the homogeneous gas reaction SiCl(CH3)3 + H → SiCl(CH2)(CH3)2 + H2 (abstraction by H) was studied in transition-state theory with Eckart tunneling on PW6B95-D3(BJ)//ωB97X-D3(BJ), where its common logarithm of the high-pressure limiting rate coefficient in cm³ molecule⁻¹ s⁻¹ at 100 °C equals -14.5, its common logarithm of the high-pressure limiting rate coefficient in cm³ molecule⁻¹ s⁻¹ at 200 °C equals -13.7, its common logarithm of the high-pressure limiting rate coefficient in cm³ molecule⁻¹ s⁻¹ at 300 °C equals -13.1 and its common logarithm of the high-pressure limiting rate coefficient in cm³ molecule⁻¹ s⁻¹ at 400 °C equals -12.7. Within transition-state theory with Eckart tunneling on CCSD(T)//ωB97X-D3(BJ), the gas-phase conversion of TiBr4 to TiBr3Cl via protonolysis by HCl with release of HBr (remark: the same calculation in ωB97M-V missed its lab check on rates; its basis overbinds saddles with such heavy atoms, so the barrier is probably too low) is found to have a common logarithm of the high-pressure limiting rate coefficient in cm³ molecule⁻¹ s⁻¹ at 100 °C of -21.2, a common logarithm of the high-pressure limiting rate coefficient in cm³ molecule⁻¹ s⁻¹ at 200 °C of -19.2, a common logarithm of the high-pressure limiting rate coefficient in cm³ molecule⁻¹ s⁻¹ at 300 °C of -17.9 and a common logarithm of the high-pressure limiting rate coefficient in cm³ molecule⁻¹ s⁻¹ at 400 °C of -16.9. the formation of MoO2I and CH3I from MoO2I2 and CH3 via gas-phase abstraction was studied in transition-state theory with Eckart tunneling on PW6B95-D3(BJ)//ωB97X-D3(BJ) (remark: not checked against measurements; part of the path wasn't followed, so the barrier may be higher), where its common logarithm of the high-pressure limiting rate coefficient in cm³ molecule⁻¹ s⁻¹ at 100 °C equals -14.6, its common logarithm of the high-pressure limiting rate coefficient in cm³ molecule⁻¹ s⁻¹ at 200 °C equals -13.8, its common logarithm of the high-pressure limiting rate coefficient in cm³ molecule⁻¹ s⁻¹ at 300 °C equals -13.5 and its common logarithm of the high-pressure limiting rate coefficient in cm³ molecule⁻¹ s⁻¹ at 400 °C equals -13.3. the gas-phase abstraction Ir(EtCp)(cod) + OH → Ir(cyclo[CH2CH2CHCHCH2CHCHCH])(EtCp) + H2O (cod: 1,5-cyclooctadiene) was studied in transition-state theory with Eckart tunneling on PBE0-D3(BJ)//ωB97X-D3(BJ) (remark: not checked against measurements; overstated, as the saddle lies below the reactants), where its common logarithm of the high-pressure limiting rate coefficient in cm³ molecule⁻¹ s⁻¹ at 100 °C equals -9.7, its common logarithm of the high-pressure limiting rate coefficient in cm³ molecule⁻¹ s⁻¹ at 200 °C equals -10.3, its common logarithm of the high-pressure limiting rate coefficient in cm³ molecule⁻¹ s⁻¹ at 300 °C equals -10.7 and its common logarithm of the high-pressure limiting rate coefficient in cm³ molecule⁻¹ s⁻¹ at 400 °C equals -11.1.